{"formula": "C vacancy near the interface of nitrided SiO₂ on the polar faces of 4H-SiC", "case": "1.3 Å into the 4H-SiC from interface 1, the Si face, (0001), of 4H-SiC against nitrided SiO2, at a site bonded to 4 Si", "xc": "HSE06", "remark": "one site in one model; this method missed its lab check", "ε_vert(0 → -1) − E_VBM of 4H-SiC [eV]": 3.36, "E(q = -1, geometry of q = 0) − E(q = -1, relaxed geometry) [eV]": 0.56, "ε_vert(-1 → 0) − E_VBM of 4H-SiC [eV]": 2.18, "E(q = 0, geometry of q = -1) − E(q = 0, relaxed geometry) [eV]": 0.63, "offset ΔQ of the potential energy minima in the configuration coordinate diagram, 0/-1 [amu^½ Å]": 1.8}